{"compound": "2H-silicon carbide", "system": "hexagonal wurtzite as starting point", "method": "PBE0", "theoretical energy band gap [eV]": 3.90, "experiment": "band gap = 3.2 eV (2H)"}